crystal	space group	functional	result
Y5ON4	Immm, #71	DFT-r2SCAN	cell volume per atom 14.5 A^3/atom
Mg-Pd-In compound Mg2Pd4In3	P-3m1, #164	DFT-r2SCAN	bandwidth of hyperbolic dispersion 0.00 eV; average interband ε₂ between 800 and 2500 nm 10